Calculated properties

Re<sub>3</sub>Mn<sub>3</sub>In<sub>2</sub>C<sub>2</sub> (P-4m2, No. 115), -4.5% biaxial strain in the (001) plane, other dimensions held / GGA-PBEsol (remark: not the ground state) / mean NN distance: 2.097 Å / minimum first-shell coordination distance d<sub>min</sub> of Re: 1.927 Å / longest Re bond length in the first coordination shell: 2.082 Å
In<sub>3</sub>GaP<sub>4</sub> (R3m, No. 160), on the lattice of In3GaAs4 / GGA-PBE / mean NN distance: 2.600 Å / ⟨d<sub>NN</sub>⟩ (P site, 4-fold coordination): 2.636 Å
HfZrS<sub>3</sub>Se, atomically thin sheet / LDA / mean NN distance: 2.532 Å / z<sub>max</sub> − z<sub>min</sub> of the atomic positions: 3.048 Å / a-axis length: 3.605 Å / lattice parameter b: 6.246 Å / ⟨d<sub>NN</sub>⟩ (Zr site, 6-fold coordination): 2.567 Å
BiSb<sub>3</sub>Se<sub>2</sub>Te<sub>4</sub>, atomically thin sheet, -0.5% biaxial strain in its plane / GGA-PBE / mean NN distance: 2.999 Å / z<sub>max</sub> − z<sub>min</sub> of the atomic positions: 7.207 Å / minimum first-shell coordination distance d<sub>min</sub> of Se: 3.021 Å / longest Se bond length in the first coordination shell: 3.107 Å
CuFeSeTe (Pmm2), +1.6% biaxial strain in the (001) plane, other dimensions held / rev-vdW-DF2 / mean NN distance: 2.468 Å / minimum first-shell coordination distance d<sub>min</sub> of Se: 2.424 Å / longest Se bond length in the first coordination shell: 2.432 Å
La<sub>2</sub>CoAlO<sub>6</sub> (P4/mmm, No. 123), +2% biaxial strain in the (100) plane, other dimensions held / GGA-PBE / mean NN distance: 2.082 Å / minimum first-shell coordination distance d<sub>min</sub> of Al: 1.918 Å / longest Al bond length in the first coordination shell: 1.950 Å
Ba<sub>2</sub>HfZrO<sub>6</sub> (P4/mmm, No. 123), on the lattice of Pb2HfZrO6 / GGA-PBEsol / mean NN distance: 2.228 Å / ⟨d<sub>NN</sub>⟩ (Ba site, 12-fold coordination): 2.917 Å
Hf<sub>3</sub>ZrO<sub>8</sub> (Amm2, No. 38), +2% uniaxial strain along [001], other dimensions held / r²SCAN / mean NN distance: 2.050 Å / minimum first-shell coordination distance d<sub>min</sub> of Zr: 2.064 Å / longest Zr bond length in the first coordination shell: 2.067 Å
VNiSi (F-43m, No. 216), on the lattice of TaNiSi / GGA-PBEsol / mean NN distance: 2.429 Å / ⟨d<sub>NN</sub>⟩ (V site, 4-fold coordination): 2.429 Å
HfZrN<sub>2</sub> (P4/mmm, No. 123), +3% biaxial strain in the (100) plane, other dimensions held / GGA-PBEsol / mean NN distance: 2.294 Å / minimum first-shell coordination distance d<sub>min</sub> of N: 2.294 Å / longest N bond length in the first coordination shell: 2.331 Å
TiSnS4, sheet, on the lattice of ZrSnS4 / GGA-PBEsol / mean NN distance: 2.483 Å / z<sub>max</sub> − z<sub>min</sub> of the atomic positions: 2.799 Å / ⟨d<sub>NN</sub>⟩ (Ti site, 6-fold coordination): 2.466 Å
NbSF2 (P4/mmm), -4.5% biaxial strain in the (001) plane, other dimensions held / GGA-PBEsol / mean NN distance: 2.036 Å / minimum first-shell coordination distance d<sub>min</sub> of Nb: 1.935 Å / longest Nb bond length in the first coordination shell: 1.935 Å
YTaBr<sub>2</sub>Cl<sub>6</sub> (P1, No. 1), +1% uniaxial strain along [001], other dimensions held / PBE+D3(BJ) / mean NN distance: 2.421 Å / minimum first-shell coordination distance d<sub>min</sub> of Br: 2.530 Å / longest Br bond length in the first coordination shell: 2.610 Å
Mn<sub>3</sub>Co<sub>3</sub>Sn<sub>2</sub> (P-4m2, No. 115), -2.4% biaxial strain in the (001) plane, other dimensions held / GGA-PBEsol / mean NN distance: 2.571 Å / minimum first-shell coordination distance d<sub>min</sub> of Sn: 2.570 Å / longest Sn bond length in the first coordination shell: 2.668 Å
Ag<sub>2</sub>I<sub>3</sub> (R-3c, No. 167), on the lattice of Ag2Br3 / r²SCAN / mean NN distance: 2.829 Å / ⟨d<sub>NN</sub>⟩ (I site, 4-fold coordination): 2.840 Å
Cd<sub>2</sub>SSe (R-3m, No. 166), on the lattice of Hg2SSe / GGA-PBEsol / mean NN distance: 2.771 Å / ⟨d<sub>NN</sub>⟩ (Cd site, 6-fold coordination): 2.789 Å
cesium silver antimony bromide (Fm-3m, No. 225), on the lattice of Cs2AgSbCl6 / GGA-PBEsol / mean NN distance: 2.837 Å / ⟨d<sub>NN</sub>⟩ (Br site, 2-fold coordination): 2.643 Å
SrSnO2 (P21/m), +2.25% shear strain between [001] and [010] / GGA-PBEsol / mean NN distance: 2.148 Å / minimum first-shell coordination distance d<sub>min</sub> of Sn: 2.038 Å / longest Sn bond length in the first coordination shell: 2.273 Å
HZO (P-4m2, No. 115), +1.2% shear strain between [001] and [110] / GGA-PBEsol / mean NN distance: 2.066 Å / minimum first-shell coordination distance d<sub>min</sub> of Hf: 2.060 Å / longest Hf bond length in the first coordination shell: 2.063 Å
sodium bromide (Fm-3m, No. 225), on the lattice of NaCl / GGA-PBEsol / mean NN distance: 2.797 Å / ⟨d<sub>NN</sub>⟩ (Br site, 6-fold coordination): 2.797 Å
CuSbS2O8 (Pm), -2.4% biaxial strain in the (001) plane, other dimensions held / GGA-PBEsol / mean NN distance: 1.577 Å / minimum first-shell coordination distance d<sub>min</sub> of Cu: 1.942 Å / longest Cu bond length in the first coordination shell: 1.987 Å
ZrTaB<sub>2</sub> (P4/mmm, No. 123), on the lattice of ZrTaC2 / r²SCAN / mean NN distance: 2.285 Å / ⟨d<sub>NN</sub>⟩ (B site, 6-fold coordination): 2.289 Å
VFeBr6, sheet, -1.6% biaxial strain in its plane / GGA-PBEsol (remark: not the ground state) / mean NN distance: 2.485 Å / z<sub>max</sub> − z<sub>min</sub> of the atomic positions: 2.884 Å / minimum first-shell coordination distance d<sub>min</sub> of Br: 2.481 Å / longest Br bond length in the first coordination shell: 2.514 Å
Al4GeO8 (C2/m), on the lattice of Ga4GeO8 / GGA-PBEsol / mean NN distance: 1.845 Å / average distance from the Al site to the atoms in its nearest-neighbour shell: 1.920 Å
iron(III) antimonate (Cmmm, No. 65), +2.4% uniaxial strain along [010], other dimensions held / r²SCAN / mean NN distance: 1.989 Å / minimum first-shell coordination distance d<sub>min</sub> of Sb: 1.968 Å / longest Sb bond length in the first coordination shell: 2.020 Å
ScCu<sub>2</sub>AlO<sub>4</sub> (C2/m, No. 12), +4.5% shear strain between [010] and [100] / GGA-PBEsol / mean NN distance: 1.882 Å / minimum first-shell coordination distance d<sub>min</sub> of Cu: 1.846 Å / longest Cu bond length in the first coordination shell: 1.848 Å
Nb<sub>3</sub>ZrO<sub>8</sub> (I-42m, No. 121), +1.5% biaxial strain in the (110) plane, other dimensions held / GGA-PBEsol / mean NN distance: 2.009 Å / minimum first-shell coordination distance d<sub>min</sub> of Nb: 1.933 Å / longest Nb bond length in the first coordination shell: 2.059 Å
FeCoB<sub>2</sub> (P2<sub>1</sub>/m, No. 11), +2.4% biaxial strain in the (010) plane, other dimensions held / GGA-PBEsol / mean NN distance: 1.992 Å / minimum first-shell coordination distance d<sub>min</sub> of Fe: 2.123 Å / longest Fe bond length in the first coordination shell: 2.148 Å
In4Te2SeS (P3m1), +4.5% biaxial strain in the (0001) plane, other dimensions held / PBE+D3(BJ) / mean NN distance: 2.771 Å / minimum first-shell coordination distance d<sub>min</sub> of S: 2.660 Å / longest S bond length in the first coordination shell: 2.660 Å
GeSnS<sub>2</sub>Se<sub>2</sub>, atomically thin sheet / r²SCAN / mean NN distance: 2.503 Å / z<sub>max</sub> − z<sub>min</sub> of the atomic positions: 3.107 Å / a-axis length: 3.638 Å / lattice parameter b: 6.300 Å / ⟨d<sub>NN</sub>⟩ (Ge site, 6-fold coordination): 2.516 Å
Ti<sub>2</sub>SeTe<sub>3</sub> (P3m1, No. 156), on the lattice of Mo2SeTe3 / rev-vdW-DF2 / mean NN distance: 2.681 Å / ⟨d<sub>NN</sub>⟩ (Ti site, 6-fold coordination): 2.704 Å
BeTeO4 (I-4), +1.8% shear strain between [100] and [001] / r²SCAN / mean NN distance: 1.655 Å / minimum first-shell coordination distance d<sub>min</sub> of Te: 1.816 Å / longest Te bond length in the first coordination shell: 1.816 Å